DFT results

| formula | space group | theory | formation energy [eV per atom] |
|---|---|---|---|
| Ni2CuAl3 | Cmmm | optB86b-vdW | -0.53 |
| CaLa<sub>2</sub>InN | P4/mmm, No. 123 | DFT-PBEsol | -0.88 |
| Ti3WRu2 | P4/mmm | PET-MAD-S 1.6 (machine-learned potential) | -0.56 |
| CaNi<sub>4</sub>O<sub>8</sub> | R-3m, No. 166 | DFT-PBEsol | -1.19 |
| HfPd<sub>2</sub>Au | I4/mmm, No. 139 | hybrid DFT (HSE06) | -0.87 |
| In<sub>2</sub>Ga<sub>2</sub>S<sub>5</sub>Se | C2, No. 5 | DFT (LDA) | -0.63 |
| Ta2TiW3 | Cmmm | DFT-PBEsol | -0.04 |
| Au<sub>2</sub>GeSe<sub>2</sub>Te | Imm2, No. 44 | r²SCAN+SOC | -0.02 |